First-principles data

Task: estimate the r²SCAN+rVV10 result for a surface Si atom (bonded to 3 Co and 2 Si, and to Al of the adsorbate; level with the adsorbate-free surface's top heavy atom; one of 2 alike) beside reacted AlMe2Cl (split into CH3AlCl (on Co and Si) and CH3 (on Si)) on bare CoSi2(111), ending in a Si-Co-Si trilayer (coverage 0.91 per nm²) (remark: other products may be lower).
Answer: minimum bond distance r_min(Si–Co) 2.24 angstrom, largest bonded Si–Co distance 2.28 angstrom, minimum Si–Si bond length 2.56 angstrom, d_max(Si–Si) 2.61 angstrom and length of the Si-Al bond to the adsorbed species 2.71 angstrom